{"compound": "InP", "system": "silver replacing indium, in the q = -2 charge state", "method": "r²SCAN", "P Bader charge averaged over 4 atoms located 2.5 Å from the center of the defect [e]": -0.72, "In Bader charge averaged over 12 atoms located 4.1 Å from the center of the defect [e]": 0.81}
{"compound": "single S-for-Ti substitution 1.3 Å deep in the Si-terminated C49-TiSi2(021) slab", "system": "a < c < b setting, S displaced off-site", "method": "rev-vdW-DF2", "remark": "this method missed its lab check on pure metals; the real surface would probably be partly covered by its own adatoms; metastable, as the impurity lies lower away from the site", "E_sub (S from H2S(g) − H2(g), Ti to Ti(s)) [eV]": 1.97}
{"compound": "4H-SiC", "system": "silver replacing silicon, 4H polytype, charge 0, spin 3/2, on the hexagonal site of Si, about C3v symmetry, nucleus: Si with 4 C at 1.85 to 1.88 Å, 3.12 Å from the atom with the most spin, mean of 3 alike", "method": "DD-PBE0 on HSE06 geometries", "∫(ρ↑ − ρ↓) dV over the atom's Voronoi cell [electrons]": 0.013}
{"compound": "W(NtBu)2(NMe2)2 adsorbed on a free monolayer of WS2", "system": "0.72 intact molecules per nm²", "method": "ωB97M-V//r2SCAN+rVV10", "remark": "not checked against measurements", "adsorption energy, negative when adsorption is favourable [eV]": -1.03}
{"compound": "amorphous mixed oxide of indium, gallium and zinc in the atomic proportions 3:2:1", "system": "Zn atom (neighbours O at 1.97, 2.04, 2.09 and 2.25 Å; H at 1.73 Å; nearest metal Zn at 3.16 Å; 1.73 Å from the defect) at interstitial H (charge -1; as H on metal; nearest metals Zn at 1.7 Å, In at 2.0 Å, Ga at 3.0 Å, In at 3.3 Å and Zn at 3.4 Å)", "method": "HSE06 ΔSCF on r2SCAN geometries", "remark": "not checked against measurements; a learned potential made the glass; usually not the lowest form at this charge; includes a lasting rearrangement of the glass; without the cell's charged background, about 0.2 eV higher per unit of positive charge", "XPS chemical shift ΔEb of the Zn 2p level relative to its mean in the defect-free film [eV]": -0.22}
{"compound": "Nb2N", "space_group": "P-31m, #162", "system": "C trapped at a vacancy of N, lowest-energy N site, C coordinated to 6 Nb", "method": "r²SCAN", "remark": "rough, from a coarse k-mesh", "trace of the relaxation volume tensor [Å^3]": 1.1}
{"compound": "gaseous PtOCl", "system": "name: chlorooxoplatinum", "method": "G0W0@ωB97X-D3(BJ)//ωB97X-D3(BJ)", "remark": "not checked against measurements; a ground state's spin is unsure; spin-contaminated", "EB of occupied level 19 (numbered from the HOMO, degenerate levels grouped) [eV]": 29.4, "EB of occupied level 20 (numbered from the HOMO, degenerate levels grouped) [eV]": 30.9}
{"compound": "bare GaN(10-10) surface", "system": "surface N atom (bonded to 3 Ga, and to Al of the adsorbate; 0.2 Å above the adsorbate-free surface's top heavy atom; one of 2 alike) beside reacted AlMe2Cl (split into CH3AlCl (on Ga and N) and CH3 (on Ga)), at a coverage of 1.01/nm²", "method": "PBEsol ΔSCF on r2SCAN+rVV10 geometries", "remark": "its lab check passed, but had no case like this; other products may be lower", "EB(N 1s) (adsorbate-free surface E_vac = 0, calibrated to one experimental line) [eV]": 401.90, "N 1s chemical shift referenced to the substrate's own N 1s line [eV]": -0.18}